[rev-vdW-DF2] atomic H on H-precovered Mo(321) (10.8 H/nm²), 1.11 nm² cell: nearest surface Mo distance from adsorbate H = 1.95 Å